According to r2SCAN+rVV10, the etch step (*O)2SiF2 + NF3(g) → (*O)SiF3 + *ONF2 (NF3 breaking the Si-O back bond) on a-SiO2 (4.1 F/nm²) (attack on the 1.61 Å bond of the Si with pre-reaction bonds to F (1.56, 1.58 Å) and O (1.60, 1.61 Å), in a cell of 1.45 nm²) (remark: one patch of a glass that a learned potential made; one site of one small amorphous model; the surface is metastable, as it has a lower form) has a ΔZPE‡ (relative to the adsorbed state) of -0.06 eV, a ΔE_ZPE of the transition state vs. separated reactants of -0.04 eV, a ZPE correction to E_ads (before reaction) of 0.02 eV and a ZPE correction to the reaction energy (separated reactants → product) of 0.03 eV. At the r2SCAN+rVV10 level, the reaction GeCl4(g) → GeCl3* + Cl* (dissociative adsorption) at the two atoms of one dimer (bare Ge and bare Ge) on H-terminated Ge(001)-(2×1) except at the reaction site (surface cell area 2.56 nm²) shows a ΔZPE‡ (transition state minus adsorbed state) of -0.01 eV, a ΔE_ZPE of the TS with respect to the separated reactants of 0.00 eV, a ΔZPE_ads before reaction of 0.01 eV and a zero-point energy correction to the reaction energy from the separated reactants to the product of 0.02 eV. At the r2SCAN+rVV10 level, the reaction Cl* + H* → HCl(g) (recombinative desorption) at the two atoms of the upper terrace's last dimer (Ge-Cl and Ge-H) on otherwise clean Si(001)-2×1 with rebonded SB steps (4.73 nm² cell) (remark: a structure isn't fully relaxed; the saddle may be that of another motion; the steps were kept buckled, though a level form with spins is lower in some methods) shows a zero-point energy difference between transition state and initial state of -0.03 eV.